Computed values

We ran r2SCAN on monoclinic CuP$_{2}$(11$\bar{2}$) in P2$_{1}$/c, monoclinic and found that its surface energy is 0.8 J/m². When tetragonal VNi(116) in I4$_{1}$/amd, tetragonal is calculated with r2SCAN, the surface energy is 2.5 J/m². We ran r2SCAN on cubic MnFe$_{3}$Co$_{4}$(100) in Im$\bar{3}$m, cubic and found that its surface energy is 2.9 J/m². When the (010) surface of CuV(PO4)2 in P21/m is calculated with r²SCAN+U+rVV10, the surface energy is 0.5 J/m².